Formula  Case  Functional  Closest S-Cu approach [Å]  Bader charge of the S solute [e]  Solute-induced expansion normal to the boundary (relative to the clean boundary) [Å]
S solute at the Cu Σ5(310)[001] STGB (fcc)  substituting for Cu, 2.47 solute atoms per nm²  DFT-r2SCAN  2.27  -0.78  0.06